Computed values

crystal	space group	theory	result	experiment
zircon-type TbAsO4	-	r2SCAN shifted to the HSE06 gap	n_∞ 1.79; ion-clamped dielectric constant 3.21; refractive index n (λ = 589 nm) 1.81; optical birefringence (λ → ∞) 0.088; birefringence value (Δn) at λ = 589 nm 0.091; V-number 58	-
Ba6NpO8	Fm-3m	r2SCAN shifted to the HSE06 gap	n_∞ 1.88; ion-clamped dielectric constant 3.53; refractive index n (λ = 589 nm) 1.94; photon energy at which the direct absorption coefficient reaches 1 μm⁻¹ 2.63 eV; calculated energy difference ΔE (absorption onset minus band gap) 0.09 eV; photon energy at which the direct absorption coefficient reaches 10 μm⁻¹ 5.24 eV	-
orthorhombic barium molybdenum oxide (BaMo6O10)	#62	r2SCAN+U shifted to the HSE06 gap	n_∞ 3.13; ion-clamped dielectric constant 9.82; refractive index n (λ = 589 nm) 3.29; optical birefringence (λ → ∞) 0.402; birefringence value (Δn) at λ = 589 nm 0.226; photon energy at which the direct absorption coefficient reaches 1 μm⁻¹ 1.03 eV	-
Na5TaS4Cl2	Amm2	r2SCAN+rVV10 shifted to the HSE06 gap	n_∞ 1.90; ion-clamped dielectric constant 3.61; refractive index n (λ = 589 nm) 1.98; optical birefringence (λ → ∞) 0.042; birefringence value (Δn) at λ = 589 nm 0.052; V-number 15	-
tetragonal CdTl2I2Cl2	#139	r2SCAN+rVV10 shifted to the HSE06 gap	n_∞ 2.19; ion-clamped dielectric constant 4.79; refractive index n (λ = 589 nm) 2.29; optical birefringence (λ → ∞) 0.065; birefringence value (Δn) at λ = 589 nm 0.083; V-number 15	-
monoclinic potassium thulium scandium selenide (K3Tm2ScSe6)	#12	r2SCAN+rVV10 shifted to the HSE06 gap	n_∞ 2.31; ion-clamped dielectric constant 5.34; refractive index n (λ = 589 nm) 2.46; optical birefringence (λ → ∞) 0.135; birefringence value (Δn) at λ = 589 nm 0.194; V-number 10	-
K2SrHfTe4	P2/m	r2SCAN+rVV10 shifted to the HSE06 gap	n_∞ 2.63; ion-clamped dielectric constant 6.92; refractive index n (λ = 589 nm) 3.08; optical birefringence (λ → ∞) 0.331; birefringence value (Δn) at λ = 589 nm 0.571; photon energy at which the direct absorption coefficient reaches 1 μm⁻¹ 1.13 eV	-
rhombohedral tin selenide (SnSe2)	#166	r2SCAN+rVV10 shifted to the HSE06 gap	n_∞ 2.91; ion-clamped dielectric constant 8.49; refractive index n (λ = 589 nm) 3.28; optical birefringence (λ → ∞) 0.186; birefringence value (Δn) at λ = 589 nm 0.161; photon energy at which the direct absorption coefficient reaches 1 μm⁻¹ 1.76 eV	SnSe2 (CdI2 type, P-3m1): size of the birefringence = 0.38 (single crystal, at 1000 nm); SnSe2 (P-3m1): refractive index = 2.88 (along c), electronic permittivity = 10.7 (in the basal plane, infrared reflectivity)
trigonal potassium strontium praseodymium bromide (KSrPrBr6)	#163	r2SCAN+rVV10 shifted to the HSE06 gap	n_∞ 1.73; ion-clamped dielectric constant 2.99; refractive index n (λ = 589 nm) 1.77; optical birefringence (λ → ∞) 0.018; birefringence value (Δn) at λ = 589 nm 0.019; V-number 30	-
monoclinic AlCa2GeAs	#11	r2SCAN shifted to the HSE06 gap	n_∞ 3.50; ion-clamped dielectric constant 12.2; refractive index n (λ = 589 nm) 4.08; optical birefringence (λ → ∞) 0.469; birefringence value (Δn) at λ = 589 nm 0.617; photon energy at which the direct absorption coefficient reaches 1 μm⁻¹ 0.88 eV	-
Ca6N3HCl2	P-3m1	r2SCAN shifted to the HSE06 gap	n_∞ 2.08; ion-clamped dielectric constant 4.33; refractive index n (λ = 589 nm) 2.18; optical birefringence (λ → ∞) 0.031; birefringence value (Δn) at λ = 589 nm 0.041; V-number 14	-
CdSbP	C2	r2SCAN+rVV10 shifted to the HSE06 gap	n_∞ 3.91; ion-clamped dielectric constant 15.3; refractive index n (λ = 589 nm) 5.24; optical birefringence (λ → ∞) 0.667; birefringence value (Δn) at λ = 589 nm 1.251; photon energy at which the direct absorption coefficient reaches 1 μm⁻¹ 1.46 eV	-
orthorhombic RuLi2TeO6	#34	r2SCAN shifted to the HSE06 gap	n_∞ 2.45; ion-clamped dielectric constant 6.01; refractive index n (λ = 589 nm) 2.51; optical birefringence (λ → ∞) 0.722; birefringence value (Δn) at λ = 589 nm 0.921; photon energy at which the direct absorption coefficient reaches 1 μm⁻¹ 1.77 eV	-
trigonal Ba3P2O2S6	#164	r2SCAN+rVV10 shifted to the HSE06 gap	n_∞ 2.07; ion-clamped dielectric constant 4.30; refractive index n (λ = 589 nm) 2.14; optical birefringence (λ → ∞) 0.112; birefringence value (Δn) at λ = 589 nm 0.138; V-number 23	-
monoclinic ordered Mg0.5Cd0.5Cl2	#12	r2SCAN+rVV10 shifted to the HSE06 gap	n_∞ 1.78; ion-clamped dielectric constant 3.16; refractive index n (λ = 589 nm) 1.80; optical birefringence (λ → ∞) 0.044; birefringence value (Δn) at λ = 589 nm 0.047; V-number 43	-
orthorhombic holmium sulfide (Ho2S3)	#62	r2SCAN shifted to the HSE06 gap	n_∞ 2.66; ion-clamped dielectric constant 7.07; refractive index n (λ = 589 nm) 2.94; optical birefringence (λ → ∞) 0.063; birefringence value (Δn) at λ = 589 nm 0.121; photon energy at which the direct absorption coefficient reaches 1 μm⁻¹ 2.07 eV	-
Li3IrF7	Cm	r2SCAN shifted to the HSE06 gap	n_∞ 1.53; ion-clamped dielectric constant 2.34; refractive index n (λ = 589 nm) 1.64; optical birefringence (λ → ∞) 0.040; birefringence value (Δn) at λ = 589 nm 0.155; photon energy at which the direct absorption coefficient reaches 1 μm⁻¹ 2.16 eV	-
RbLiBaCl4	P21/m	r2SCAN+rVV10 shifted to the HSE06 gap	n_∞ 1.68; ion-clamped dielectric constant 2.82; refractive index n (λ = 589 nm) 1.70; optical birefringence (λ → ∞) 0.024; birefringence value (Δn) at λ = 589 nm 0.025; V-number 48	-
tetragonal cesium beryllium chloride (Cs3BeCl5)	#140	r2SCAN+rVV10 shifted to the HSE06 gap	n_∞ 1.65; ion-clamped dielectric constant 2.72; refractive index n (λ = 589 nm) 1.67; optical birefringence (λ → ∞) 0.001; birefringence value (Δn) at λ = 589 nm 0.001; V-number 53	-
AcHS	P63/mmc	r2SCAN shifted to the HSE06 gap	n_∞ 2.39; ion-clamped dielectric constant 5.71; refractive index n (λ = 589 nm) 2.49; optical birefringence (λ → ∞) 0.051; birefringence value (Δn) at λ = 589 nm 0.053; V-number 19	-
RbHoCdBr6	P-31c	r2SCAN+rVV10 shifted to the HSE06 gap	n_∞ 1.79; ion-clamped dielectric constant 3.19; refractive index n (λ = 589 nm) 1.82; optical birefringence (λ → ∞) 0.018; birefringence value (Δn) at λ = 589 nm 0.023; V-number 28	-
orthorhombic BaAs3F15	#19	r2SCAN shifted to the HSE06 gap	n_∞ 1.43; ion-clamped dielectric constant 2.04; refractive index n (λ = 589 nm) 1.44; optical birefringence (λ → ∞) 0.007; birefringence value (Δn) at λ = 589 nm 0.008; V-number 75	-
monoclinic CH6BeCl3P	#7	r2SCAN+rVV10 shifted to the HSE06 gap	n_∞ 1.67; ion-clamped dielectric constant 2.79; refractive index n (λ = 589 nm) 1.69; optical birefringence (λ → ∞) 0.011; birefringence value (Δn) at λ = 589 nm 0.011; V-number 49	-
tetragonal W2Cs3NCl10	#139	r2SCAN+U+rVV10 shifted to the HSE06 gap	n_∞ 1.97; ion-clamped dielectric constant 3.90; refractive index n (λ = 589 nm) 2.14; optical birefringence (λ → ∞) 0.139; birefringence value (Δn) at λ = 589 nm 0.274; photon energy at which the direct absorption coefficient reaches 1 μm⁻¹ 2.47 eV	-
monoclinic TlP2IO8	#12	r2SCAN shifted to the HSE06 gap with spin–orbit coupling	n_∞ 2.00; ion-clamped dielectric constant 4.02; refractive index n (λ = 589 nm) 2.10; optical birefringence (λ → ∞) 0.121; birefringence value (Δn) at λ = 589 nm 0.160; V-number 12	-
monoclinic C11H19NO	#4	r2SCAN+rVV10 shifted to the HSE06 gap	n_∞ 1.66; ion-clamped dielectric constant 2.77; refractive index n (λ = 589 nm) 1.68; optical birefringence (λ → ∞) 0.129; birefringence value (Δn) at λ = 589 nm 0.146; V-number 43	-
C15H16ClCuN3O2	P-1	r2SCAN+rVV10 shifted to the HSE06 gap	n_∞ 1.86; ion-clamped dielectric constant 3.47; refractive index n (λ = 589 nm) 1.96; optical birefringence (λ → ∞) 0.549; birefringence value (Δn) at λ = 589 nm 0.702; V-number 10	-
trigonal Np2H2SeS	#164	r2SCAN shifted to the HSE06 gap	n_∞ 2.91; ion-clamped dielectric constant 8.48; refractive index n (λ = 589 nm) 2.78; optical birefringence (λ → ∞) 0.027; birefringence value (Δn) at λ = 589 nm 1.065; photon energy at which the direct absorption coefficient reaches 1 μm⁻¹ 1.38 eV	-
Cs2KCmI6	Fm-3m	r2SCAN+rVV10 shifted to the HSE06 gap	n_∞ 1.79; ion-clamped dielectric constant 3.19; refractive index n (λ = 589 nm) 1.83; V-number 26; photon energy at which the direct absorption coefficient reaches 1 μm⁻¹ 4.42 eV; calculated energy difference ΔE (absorption onset minus band gap) 0.11 eV	-
orthorhombic Pb4As2S6ICl	#31	r2SCAN+rVV10 shifted to the HSE06 gap	n_∞ 2.82; ion-clamped dielectric constant 7.94; refractive index n (λ = 589 nm) 3.10; optical birefringence (λ → ∞) 0.133; birefringence value (Δn) at λ = 589 nm 0.180; photon energy at which the direct absorption coefficient reaches 1 μm⁻¹ 2.76 eV	-
triclinic rubidium iron iodide (Rb3Fe2I8)	#1	r2SCAN+U+rVV10 shifted to the HSE06 gap	n_∞ 1.94; ion-clamped dielectric constant 3.78; refractive index n (λ = 589 nm) 2.15; optical birefringence (λ → ∞) 0.024; birefringence value (Δn) at λ = 589 nm 0.122; photon energy at which the direct absorption coefficient reaches 1 μm⁻¹ 1.81 eV	-
monoclinic C8H9NO3	#4	r2SCAN+rVV10 shifted to the HSE06 gap	n_∞ 1.77; ion-clamped dielectric constant 3.13; refractive index n (λ = 589 nm) 1.84; optical birefringence (λ → ∞) 0.451; birefringence value (Δn) at λ = 589 nm 0.565; V-number 12	-